Computed values

Crystal  System  Functional  Remark  C_Q(¹⁷O) [MHz]
amorphous Ga-Zn-O with Ga:Zn = 2:1  O atom (bonded to 3 Ga at 1.80 to 2.04 Å), quenched sample no. 6, free of defects  r2SCAN with semicore states  such values missed their lab check; a learned potential made the glass  5.90
amorphous In-Ga-O with In:Ga = 2:1  O atom (bonded to 3 In and 1 Ga at 2.00 to 2.45 Å), quenched sample no. 3, free of defects  r2SCAN with semicore states  such values missed their lab check; a learned potential made the glass  1.02
amorphous Ga-Zn-O with Ga:Zn = 1:1  O atom (bonded to 3 Ga and 1 Zn; to 2 Ga and 1 Zn without the defect; 3.28 Å from the defect) at an O vacancy (charge 0; the missing O was bonded to 2 Ga and 1 Zn; nearest metals Ga at 1.5 Å, Ga at 1.7 Å, Ga at 3.5 Å, Ga at 3.6 Å and Zn at 3.6 Å)  LAK on r2SCAN geometries  such values missed their lab check; a learned potential made the glass; includes a lasting rearrangement of the glass  -1.24